## (N_O + F) near the a-SiO2/a-InGaZnO4 interface (model 2), 1.5 Å into the amorphous InGaZnO4 from interface 1
HISS results
remark: one site in one model; an unsure charge correction; includes a wider rearrangement of the stack; not checked against measurements
binding energy (positive if bound) relative to a free F atom (charge +3 before and after): 3.50 eV